First-principles data

[r2SCAN] Na6OTe2 (space group P-3m1): static dielectric constant = 11
[DD-RSH-CAM] RbCdSbBr2Cl4 (space group C2): computed band gap = 5.4 eV